{"compound": "barium vanadium oxide Ba₂V₂O₇", "space_group": "P1̄", "system": "(001) surface", "method": "r²SCAN", "adsorption energy of H₂O at a cation site [eV]": -0.77, "adsorption energy of NH₃ at a cation site [eV]": -0.64, "adsorption energy difference (H₂O minus NH₃) at a metal or metalloid cation site [eV]": -0.13}
{"compound": "TiAs₂O₇", "space_group": "C2/c", "method": "HSE06", "calculated minimum direct band gap [eV]": 4.85, "density [g/cc]": 4.06, "formation energy with respect to competing phases [meV atom⁻¹]": 16}